Al₇P₆Sb (R3, rhombohedral), neutral P_Sb center, 56-site supercell / DFT (r2SCAN) / average outward displacement of the defect's nearest neighbors: -0.200 Å / maximum change in position of a host atom: 0.203 Å
Al₂AuAgO₄ (P6̄m2, hexagonal), neutral Ag_Al center, 32-site supercell / DFT (r2SCAN) / average outward displacement of the defect's nearest neighbors: 0.184 Å / maximum change in position of a host atom: 0.195 Å
AlCrTa₆C₄ (P6̄m2, hexagonal), neutral V_Cr center, 48-site supercell / DFT (r2SCAN) / average outward displacement of the defect's nearest neighbors: 0.042 Å / maximum change in position of a host atom: 0.131 Å
full-Heusler GaCo₂Hf, neutral V_Hf center, 32-site supercell / DFT (r2SCAN) / average outward displacement of the defect's nearest neighbors: -0.098 Å / maximum change in position of a host atom: 0.098 Å
Al₂Ga₄AsSb₅ (P1, triclinic), neutral Sb_Al center (site 2 of 2), 36-site supercell / DFT (r2SCAN) / average outward displacement of the defect's nearest neighbors: 0.264 Å / maximum change in position of a host atom: 0.439 Å
Zr2TiGeO8 (C222), neutral Zr vacancy, 48-atom cell / DFT (r2SCAN) / average outward displacement of the defect's nearest neighbors: 0.167 Å / maximum change in position of a host atom: 0.388 Å
NaCrSe2 (P-3m1), neutral Na vacancy, 36-atom cell / DFT (r2SCAN) / average outward displacement of the defect's nearest neighbors: 0.003 Å / maximum change in position of a host atom: 0.087 Å
UPdCu4 (F-43m), neutral U vacancy, 24-atom cell / DFT (PBEsol) / average outward displacement of the defect's nearest neighbors: -0.020 Å / maximum change in position of a host atom: 0.125 Å
Ga₂Zr₂La (I4/mmm, tetragonal), neutral Ga_Zr center, 25-site supercell / DFT (r2SCAN) / average outward displacement of the defect's nearest neighbors: -0.037 Å / maximum change in position of a host atom: 0.091 Å
Pb₄CaS₅ (Immm, orthorhombic), neutral V_S center (site 1 of 3), 30-site supercell / DFT (r2SCAN) / average outward displacement of the defect's nearest neighbors: -0.047 Å / maximum change in position of a host atom: 0.227 Å
AlCuCo (P2₁/m, monoclinic), neutral V_Co center, 24-site supercell / DFT (r2SCAN) / average outward displacement of the defect's nearest neighbors: -0.029 Å / maximum change in position of a host atom: 0.233 Å
ordered Ta₀.₂₅Nb₀.₇₅Al₃ (P2/m, monoclinic), neutral V_Al center (site 2 of 6), 32-site supercell / DFT (r2SCAN) / average outward displacement of the defect's nearest neighbors: -0.047 Å / maximum change in position of a host atom: 0.113 Å
InGaAl2N4 (Pm), neutral N vacancy (site 1 of 8), 32-atom cell / DFT (r2SCAN) / average outward displacement of the defect's nearest neighbors: -0.001 Å / maximum change in position of a host atom: 0.272 Å
ordered Sn₀.₅Ge₀.₂₅Si₀.₂₅ (Cm, monoclinic), neutral V_Sn center (next to 3 Ge and 1 Sn), 24-site supercell / DFT (r2SCAN) / average outward displacement of the defect's nearest neighbors: -0.140 Å / maximum change in position of a host atom: 0.499 Å
SnCr₄Se₈ (R3̄m, rhombohedral), neutral V_Se center (site 2 of 2), 26-site supercell / DFT (PBEsol) (remark: doubtful: the cells may differ in a second way, such as a distortion that only some of them made, so their differences needn't come from the stated change) / average outward displacement of the defect's nearest neighbors: 0.106 Å / maximum change in position of a host atom: 1.221 Å
Sn₃In₂S₇ (P2₁/m, monoclinic), neutral V_Sn center (site 2 of 3), 48-site supercell / hybrid DFT (HSE06) / average outward displacement of the defect's nearest neighbors: 0.134 Å / maximum change in position of a host atom: 1.084 Å